Calculated properties

| formula | system | method | remark | log10 of the net rate per site in s⁻¹, ignoring competing reactions (150 °C) | log10 of the net rate per site in s⁻¹, ignoring competing reactions (250 °C) | log10 of the net rate per site in s⁻¹, ignoring competing reactions (350 °C) |
|---|---|---|---|---|---|---|
| amorphous SiO2 with 4.1 OH per nm² | reaction O-H* + Ru(EtCp)2 → O-Ru(EtCp)* + EtCpH (Ru(EtCp)2 = bis(ethylcyclopentadienyl)ruthenium) at a full inhibitor layer of butanoic acid (bound by nPrCOOH + OH* → C4H7O2* + H2O; 3.4 per nm²), 1.45 nm² cell, gas at 10 Pa | transition-state theory on rev-vdW-DF2//r²SCAN+rVV10 | not checked against measurements; a higher saddle may lie on the way; one patch of a glass that a learned potential made; the slab has a lower form; with estimated vibrations | -44.5 | -36.6 | -31.2 |